AgTcCl6 (space group #5)
functional: HSE06+D3
calculated Eg^dir: 0.77 eV
ρ_calc: 3.89 g/cm³

Li2Mg2V3F12 (space group #162)
functional: r2SCAN+U
calculated energy band gap: 2.88 eV

Cs4MnS4 (space group #2)
functional: DFT (r2SCAN)
formation enthalpy: -1.19 eV/atom

orthorhombic chromium orthovanadate
functional: spin-polarised G₀W₀@HSE06
HSE06+G0W0 offset of the lowest empty d level above the conduction band minimum: 0.00 eV

K3AgCl6 (space group #14)
functional: HSEsol
formation enthalpy: -1.34 eV/atom

tetragonal zircon BiVO4 (space group I41/amd), metal: Li, role: cathode
functional: r2SCAN+U
average potential for lithium uptake down to 1.5 V: 2.58 V
Li storage capacity down to 1.5 V: 248 mAh/g
volume expansion on discharge to 1.5 V vs. Li metal: 40 %

Li3Ba2NbN4 (space group #15)
functional: DFT (r2SCAN)
ρ_calc: 4.79 g/cm³
atomisation energy per atom: 4.43 eV/atom

InAl2AsP2 (space group Cmc21)
functional: HSEsol
formation enthalpy: -0.56 eV/atom

BaYAgSe3 (space group #63)
functional: hybrid DFT (HSE06)
calculated energy band gap: 2.07 eV

RbHgClF2 (space group C2/m)
functional: r2SCAN+rVV10
calculated energy band gap: 2.75 eV

Lu2PdP2 (space group #194)
functional: DFT (r2SCAN)
formation enthalpy: -1.46 eV/atom

LiAlSiO4 (space group #20)
functional: DFT (r2SCAN)
formation enthalpy: -3.01 eV/atom
lab value: LiAlSiO4 (eucryptite): formation enthalpy = -2115 kJ/mol (298 K)